Simulation summary

compound  case  theory  remark  ¹⁷O C_Q [MHz]
amorphous InGaZnO4  O atom (bonded to 2 Ga and 2 Zn; 3.31 Å from the defect) at interstitial H (charge -1; as a hydroxyl; nearest metals Ga at 2.4 Å, Ga at 2.5 Å, Ga at 2.7 Å, In at 2.8 Å and Ga at 2.9 Å)  LAK on r2SCAN geometries  such values missed their lab check; a learned potential made the glass; it may ionize in a larger cell; metals trap two of the electrons, and in HSE06 such forms are almost never as stable as charge +1; the sign means little, as η is near 1  -1.47